DFT results

Ta2Sn2Cu3O12 (Pn-3, No. 201); r2SCAN+U (remark: the magnetic order is undecided); magnetic moment 0.00 μB per atom
Ra28In24OSe19 (Cm); r2SCAN+rVV10; magnetic moment 0.00 μB per atom
Pb2ThO4 (R-3m); r2SCAN+U; magnetic moment 0.00 μB per atom
Ta2LiN3 (P3112, No. 151); DFT-r2SCAN; magnetic moment 0.00 μB per atom
TiLaSbO6 (P-1, No. 2); HSEsol; magnetic moment 0.00 μB per atom
HfAlF7 (Pnma, No. 62); DFT-r2SCAN; magnetic moment 0.00 μB per atom
AcNi2Sb2 (P4mm); DFT-r2SCAN; magnetic moment 0.00 μB per atom
CsNaC14Bi6 (P6, No. 168); r2SCAN+rVV10; magnetic moment 0.00 μB per atom